* protonolysis reaction BCl(OCH3)2(g) + CH3OH(g) → B(OCH3)3(g) + HCl(g): ωB97X-D3(BJ) B-O distance (new bond in the first product) 1.37 Å, B-O Mayer bond order (new bond in the first product) 1.31, Hirshfeld charge on the B in the first product 0.30 e, H-Cl distance (new bond in the second product) 1.28 Å, H-Cl Mayer bond order (new bond in the second product) 0.99
* second transition state in the aqueous cleavage of the B-O bond of B(OH)2-OSi(OH)3 (a cluster model of borosilicate glass) by HF2⁻, no further explicit waters, etchant at 1 mol/L, associative path; at this point: B-O breaks and H transfer: B3LYP-D4/C-PCM B-O distance (bond to the leaving group) 2.241 Å, magnitude of the imaginary frequency 154 cm-1